At the DFT (r2SCAN) level, hexagonal Hf5Ga3 (space group #193) shows a ΘCW of 78 K.

At the r2SCAN+U level, monoclinic EuIn4 (space group #12) shows a ΘCW of 8.6 K.

According to DFT (r2SCAN), cubic ZrMn4Al (space group #216) has a ΘCW of -1560 K.

According to DFT (r2SCAN), hexagonal ZrMnC (space group #189) has a ΘCW of 600 K.